DFT results

According to VASP (PBEsol), germanium containing 10^19.92 Ga atoms/cm³ and 10^20 Sn atoms/cm³ as grown in a 10^−6 bar hydrogen ambient at 900 °C (remark: an upper limit) has a log₁₀ of the concentration of compensating charges in cm⁻³ of 12.
According to Slack's formula on r²SCAN's elastic constants, Mg3Ti2O5 [R-3m] has a lattice thermal conductivity at 300 K from the Slack model of 71.2 W/mK.
According to r²SCAN+rVV10, LaPtH [#187] has a calculated band-gap energy of 0.6 eV.
At the G0W0@r²SCAN level, NaScO2 [#194] shows a bandgap calculated with G0W0 of 6.78 eV.
At the DFT code (PBEsol) level, ZrO2: monoclinic ZrO2 with 1 Cl, 1 Nb and 1 O added, and 1 Zr removed, structure c7163e shows a ΔE vs. initial structure of -0.49 eV.
According to r²SCAN, BaCuTeF [#129] has a total magnetic moment per atom of 0.0 μB/atom.
At the r²SCAN level, CaNdNi2 [#160] shows an E_form of -0.2 eV/atom.
According to VASP (PBEsol), 4H-SiC grown at T = 1700 °C with anion share 1 and doped with Ga to 10^17 cm^-3 (remark: in holes, at the solubility limit) has a log10 of the doping limit in cm⁻³ of 18.44.